Simulation summary

PBEsol gives AlBa2O6Ru (space group Fm-3m) (+1.5% shear, axes [110] and [001]) (remark: not the ground state; without LO-TO splitting) a highest Γ-point phonon frequency of 722 cm-1.

HSE12 predicts that Ba3In2O6 (space group I4/mmm) (remark: without LO-TO splitting) has a highest Γ-point phonon frequency of 585 cm-1.